DFT results

formula & symmetry & system & theory & binding energy Eb (Ba_Hf²⁻ + Lu_Hf⁻ ⇌ (Ba_Hf–Lu_Hf)³⁻, > 0 is attractive) [eV] \\
\hline
monoclinic HfO₂ & #14 & complex formed by Lu at the Hf position and Ba at the Hf position & hybrid DFT (HSE06) & -0.32 \\